Computed values

formula; space group; case; method; result
AuY; Pm-3m, no. 221; at the lattice parameters of YCu; DFT-PBE; "average distance from each atom to its closest neighbor 3.007 Å; average distance from the Au site to its 8 nearest neighbors 3.007 Å"
PdNi3Mn4; Im-3m, no. 229; at the lattice parameters of Mn4Zn3Pd; DFT (LDA); "average distance from each atom to its closest neighbor 2.543 Å; average distance from the Ni site to its 8 nearest neighbors 2.543 Å"
AlGaPSb; P3m1, no. 156; strained +3.38% in shear between [1-100] and [0001]; DFT-PBEsol; "average distance from each atom to its closest neighbor 2.447 Å; shortest Sb–X distance (X in the first shell) 2.581 Å; longest Sb–X distance (X = first-shell neighbor) 2.642 Å"
Cu5Ni3; Cm, no. 8; ε_biax = +2.25% in the (001) plane, all other strains zero; DFT-PBEsol; "average distance from each atom to its closest neighbor 2.476 Å; shortest Cu–X distance (X in the first shell) 2.480 Å; longest Cu–X distance (X = first-shell neighbor) 2.573 Å"
rhombohedral graphite (C); -; ε_biax = +2% in the (0001) plane, all other strains zero; r²SCAN+rVV10; "average distance from each atom to its closest neighbor 1.447 Å; shortest C–X distance (X in the first shell) 1.447 Å; longest C–X distance (X = first-shell neighbor) 1.447 Å"
Te2SO9; Cmmm, no. 65; at the lattice parameters of W2SO9; DFT-PBE; "average distance from each atom to its closest neighbor 1.792 Å; average distance from the Te site to its 6 nearest neighbors 1.936 Å"
Ti2ZrHf3N6; P-1, no. 2; ε_biax = +1.6% in the (001) plane, all other strains zero; DFT-r2SCAN; "average distance from each atom to its closest neighbor 2.221 Å; shortest N–X distance (X in the first shell) 2.193 Å; longest N–X distance (X = first-shell neighbor) 2.291 Å"
PbSiGe2; P3m1, no. 156; -2.4% strain along [1-100], no Poisson relaxation; DFT-PBEsol; "average distance from each atom to its closest neighbor 2.473 Å; shortest Si–X distance (X in the first shell) 2.343 Å; longest Si–X distance (X = first-shell neighbor) 2.674 Å"
cubic perovskite CrLaO3; -; at the lattice parameters of LaVO3; DFT-PBEsol; "average distance from each atom to its closest neighbor 2.078 Å; average distance from the Cr site to its 6 nearest neighbors 1.919 Å"
SnCaBa2H8; P4mm, no. 99; at the lattice parameters of Ba2PbSnH8; PBE+D3(BJ); "average distance from each atom to its closest neighbor 2.260 Å; average distance from the Ca site to its 5 nearest neighbors 2.228 Å"
Pb2Si3C5; R3m, no. 160; at the lattice parameters of Sn2Si3C5; DFT-PBEsol; "average distance from each atom to its closest neighbor 1.936 Å; average distance from the Pb site to its 4 nearest neighbors 2.139 Å"
GaBNP; P3m1, no. 156; at the lattice parameters of AlBNP; DFT-PBEsol; "average distance from each atom to its closest neighbor 1.762 Å; average distance from the Ga site to its 3 nearest neighbors 1.949 Å"
Mo3W5; P2, no. 3; strained +3.38% in shear between [001] and [010]; DFT-r2SCAN; "average distance from each atom to its closest neighbor 2.700 Å; shortest Mo–X distance (X in the first shell) 2.696 Å; longest Mo–X distance (X = first-shell neighbor) 2.783 Å"
SnHfCa2O6; Fm-3m, no. 225; at the lattice parameters of Sr2HfSnO6; DFT-PBE; "average distance from each atom to its closest neighbor 2.232 Å; average distance from the Ca site to its 12 nearest neighbors 2.918 Å"
HfZr2TiO8; C222; -3% uniaxial strain along [100], other dimensions held; DFT-r2SCAN; "average distance from each atom to its closest neighbor 1.987 Å; shortest Hf–X distance (X in the first shell) 2.043 Å; longest Hf–X distance (X = first-shell neighbor) 2.070 Å"
HfSiO4; C2, no. 5; at the lattice parameters of GeSiO4; DFT-PBE; "average distance from each atom to its closest neighbor 1.743 Å; average distance from the Hf site to its 4 nearest neighbors 1.944 Å"
ScSrGeH; P3m1, no. 156; at the lattice parameters of SrAlGeH; DFT-PBEsol; "average distance from each atom to its closest neighbor 2.253 Å; average distance from the Sc site to its first coordination shell 2.030 Å"
AlInSb2; R3m, no. 160; at the lattice parameters of GaAlSb2; DFT-PBE; "average distance from each atom to its closest neighbor 2.655 Å; average distance from the In site to its 4 nearest neighbors 2.749 Å"
SnZnBeGeP4; I-4, no. 82; strained +1.5% in shear between [001] and [110]; DFT-PBEsol; "average distance from each atom to its closest neighbor 2.249 Å; shortest Be–X distance (X in the first shell) 2.155 Å; longest Be–X distance (X = first-shell neighbor) 2.174 Å"
C14 Ru2Sc; -; ε_biax = +2.25% in the (10-10) plane, all other strains zero; DFT-r2SCAN; "average distance from each atom to its closest neighbor 2.690 Å; shortest Ru–X distance (X in the first shell) 2.491 Å; longest Ru–X distance (X = first-shell neighbor) 2.697 Å"
ZnAs; Pbca, no. 61; +2.4% strain along [010], no Poisson relaxation; DFT-PBE; "average distance from each atom to its closest neighbor 2.499 Å; shortest As–X distance (X in the first shell) 2.469 Å; longest As–X distance (X = first-shell neighbor) 2.721 Å"
GaAlNAs; P3m1; -3% biaxial strain in the (0001) plane, other dimensions held; DFT-r2SCAN; "average distance from each atom to its closest neighbor 2.029 Å; shortest N–X distance (X in the first shell) 1.864 Å; longest N–X distance (X = first-shell neighbor) 1.864 Å"
CdMg3O4; Pm-3m, no. 221; ε_biax = +2% in the (110) plane, all other strains zero; DFT-PBEsol; "average distance from each atom to its closest neighbor 2.220 Å; shortest O–X distance (X in the first shell) 2.220 Å; longest O–X distance (X = first-shell neighbor) 2.242 Å"
ZrNb3O8; Pm; on the lattice of ZrTi3O8; DFT-PBEsol; "average distance from each atom to its closest neighbor 1.910 Å; average distance from the Nb site to its 5 nearest neighbors 1.993 Å"